{"formula": "non-crystalline In–Ga–Zn oxide with [In]:[Ga]:[Zn] = 4:1:1", "case": "In atom (with a share of the trapped electrons; neighbours O at 2.10, 2.12, 2.17 and 2.63 Å; nearest metal In at 2.95 Å; 3.96 Å from the defect) at interstitial H (charge -1; as a hydroxyl; nearest metals In at 2.5 Å, In at 2.7 Å, In at 2.8 Å, In at 3.2 Å and In at 3.3 Å)", "xc": "r2SCAN meta-GGA", "remark": "not checked against measurements; a learned potential made the glass; metals trap two of the electrons, and in HSE06 such forms are almost never as stable as charge +1; includes a lasting rearrangement of the glass; without the cell's charged background, about 0.2 eV higher per unit of positive charge; with the core hole its sign may differ", "initial-state In 1s binding energy relative to the average for indium in the defect-free film [eV]": 0.29, "initial-state In 1s core-level shift (CLS) from the same atom's binding energy in the pristine structure [eV]": 0.60}
{"formula": "amorphous In-Ga-Zn oxide (In:Ga:Zn = 5:1:6)", "case": "In atom (neighbours O at 2.12, 2.17, 2.20, 2.21 and 2.27 Å; H at 1.87 Å; nearest metal Zn at 2.92 Å; 1.87 Å from the defect) at interstitial H (charge -1; as H on metal; nearest metals In at 1.9 Å, In at 2.1 Å, Zn at 2.7 Å, Zn at 2.9 Å and In at 3.1 Å)", "xc": "r2SCAN meta-GGA", "remark": "not checked against measurements; a learned potential made the glass; usually not the lowest form at this charge; without the cell's charged background, about 0.2 eV higher per unit of positive charge; with the core hole its sign may differ", "initial-state In 1s binding energy relative to the average for indium in the defect-free film [eV]": -0.06, "initial-state In 1s core-level shift (CLS) from the same atom's binding energy in the pristine structure [eV]": 0.01}
{"formula": "indium zinc oxide (amorphous, 2 In per 1 Zn)", "case": "In atom (bonded to 6 O; 2.85 Å from the defect) at interstitial H (charge +1; as a hydroxyl; nearest metals Zn at 2.4 Å, In at 2.6 Å, Zn at 2.8 Å, In at 2.9 Å and In at 2.9 Å)", "xc": "r2SCAN meta-GGA", "remark": "not checked against measurements; a learned potential made the glass; without the cell's charged background, about 0.2 eV higher per unit of positive charge; with the core hole its sign may differ", "initial-state In 1s binding energy relative to the average for indium in the defect-free film [eV]": 0.00, "initial-state In 1s core-level shift (CLS) from the same atom's binding energy in the pristine structure [eV]": 0.30}